Computed values

[DFT-r2SCAN] Mg2AuIn8 (P4/mmm): zz component of the Au electric-field-gradient tensor in its principal axis system = 1.48 ×10²¹ V/m², electric field gradient asymmetry η at the gold nucleus = 0.00, absolute value of eQV_zz/h at the gold nucleus = 19.6 MHz, highest pure quadrupole resonance frequency of gold = 9.80 MHz
[DFT-r2SCAN] tetragonal Zn5IrRh2 (I4/mmm, no. 139): zz component of the Ir electric-field-gradient tensor in its principal axis system = 18.5 ×10²¹ V/m², electric field gradient asymmetry η at the iridium nucleus = 0.00, absolute value of eQV_zz/h at the iridium nucleus = 365 MHz, highest pure quadrupole resonance frequency of iridium = 183 MHz